crystal & space group & system & method & theoretical bandgap energy [eV] \\
\hline
BaLiCuSi & #160 & - & hybrid DFT (HSE06) & 0.00 \\
Ta$_3$W & #225 & with the lattice vectors of V$_3$W & DFT (PBEsol) & 0.00 \\
zinc selenate (ZnSeO$_4$) & #88 & - & DD-RSH-CAM & 6.44 \\
LaCoGa5 & P4/mmm & - & vdW-DF2 & 0.00 \\
Al$_4$Pt$_2$GaGe & #187 & - & DFT (r2SCAN) & 0.00 \\
LaIn$_2$HgSi & #107 & - & DFT (LDA) & 0.00 \\
Ti$_2$VSi$_2$ & #127 & +1% strain along [110], no Poisson relaxation & HISS & 0.00 \\
BeMg$_3$Te$_2$S$_2$ & #8 & - & DFT (PBEsol) & 1.56 \\
CsK$_3$H$_4$S$_4$ & #160 & - & hybrid DFT (HSE06) & 4.16 \\
BaSrYAsO$_6$ & #216 & - & hybrid DFT (HSE06) & 5.69 \\
CrNb & Pm-3m & - & MS2 & 0.00 \\
Zr$_2$SnN & #160 & with the lattice vectors of Ti$_2$SnN & LDA+SOC & 0.00 \\